Computed values

We ran PET-OMat-S (machine-learned potential) on V2Ni5Pd5 [Pmmm] and found that its formation energy is -0.15 eV per atom.

When CaPbMo2O8 [I-4] is calculated with RPA@r²SCAN, the formation energy is -2.23 eV per atom.

We ran HSE on Cs2Cu2ZrTe4 [C222] (biaxial ε_∥ = -1.5%, (001) plane) and found that its volume is 33.9 Å³ per atom.

We ran r²SCAN on Au2Al3Zn [Pn-3m] and found that its volume is 18.1 Å³ per atom.

We ran MACE-MPA-0+D3(BJ) (machine-learned potential) on Pb2Lu2ZnW2O12 [R-3] and found that its shear modulus (Hill average) is 49.32 GPa, its Young's modulus (Hill average) is 130.6 GPa, its elastic constant C11 is 245.4 GPa, its elastic constant C12 is 151.7 GPa, its elastic constant C13 is 89.09 GPa and its elastic constant C33 is 110.3 GPa.

We ran GGA-PBEsol on In2Ga3P5 [Imm2] and found that its volume is 22.1 Å³ per atom.

We ran r²SCAN+rVV10 on GeGa4STe6 [P-3m1] (in the GeIn4STe6 lattice) and found that its mean distance to the nearest neighbour is 2.806 Å and its mean distance from the Ga site to its 6 nearest neighbours is 2.885 Å.

When Zr5Si4 [R-3m] (biaxial ε_∥ = +2.25%, (0001) plane) is calculated with GGA-PBEsol, the theoretical band gap is 0.00 eV.

When BP [P63/mmc] (biaxial ε_∥ = +0.75%, (0001) plane) is calculated with rev-vdW-DF2, the hole mass (harmonic mean over directions) is 0.343 m_e, the energy relative to the unstrained cell is 2.738 meV/atom and the mean in-plane stress, positive in tension is 3.423 GPa.

We ran HSE on Al4BAs5 [I-4m2] and found that its theoretical smallest direct gap is 1.654 eV and its hole mass (harmonic mean over directions) is 0.269 m_e.

We ran r²SCAN on SrAg2SeTe [P3m1] (biaxial ε_∥ = +3%, (10-10) plane) and found that its energy relative to the unstrained cell is 10.87 meV/atom and its mean in-plane stress, positive in tension is 2.082 GPa.

When CsH [Fm-3m] (in the RbH lattice) is calculated with HSE06@PBE, the theoretical band gap is 2.91 eV.

We ran PET-MAD-S 1.6+D3(BJ) (machine-learned potential) on XeF4 [I4/m] (remark: without LO-TO splitting) and found that its highest zone-center phonon is 532 cm⁻¹.

We ran GGA-PBEsol on Ti2Nb4Mo8AlAg [C2/m] (+1.6% uniaxial strain along [100]) and found that its volume is 15.9 Å³ per atom.

We ran r²SCAN on Lu3AlO6 [Cmc21] (+3.6% (100) biaxial strain, out-of-plane dimension fixed) (remark: doubtful) and found that its hole mass (harmonic mean over directions) is 1.789 m_e.

When Cr2Br7Cl [Cm] is calculated with GGA-PBEsol, the magnetic moment is 0.40 μB per atom.

We ran HSE12s on TiV2W [Immm] (biaxial ε_∥ = -3%, (100) plane) and found that its density of states within about 0.2 eV of the Fermi level is 1.019 states/eV per atom, its mean Fermi velocity is 3.491 10⁵ m/s, its energy relative to the unstrained cell is 17.06 meV/atom and its mean in-plane stress, positive in tension is -6.274 GPa.

When In3GaBSb5 [R3m] is calculated with PET-MAD-S 1.6 (machine-learned potential), the volume is 30.3 Å³ per atom.

We ran r²SCAN on VTiSi4 [F222] and found that its volume is 13.2 Å³ per atom.

We ran HSE on BaVAsO6 [P312] and found that its theoretical smallest direct gap is 2.949 eV.

We ran GGA-PBEsol on Co3Pd4Ni [Pmm2] (-0.5% uniaxial strain along [010]) and found that its magnetic moment is 0.99 μB per atom.

We ran PET-OMAD-S+D3(BJ) (machine-learned potential) on Be3ZnTe3S [Imm2] (Cm order with 42% unlike pairs) and found that its volume is 20.6 Å³ per atom.

When BiO2 [C2/c] is calculated with HSE, the theoretical band gap is 2.28 eV. As measured, it has an optical gap of 2.0 eV (monoclinic, powder, UV-Vis diffuse reflectance).

When Nb2WRe5 [Imm2] is calculated with SCAN+rVV10, the density of states within about 0.2 eV of the Fermi level is 0.776 states/eV per atom.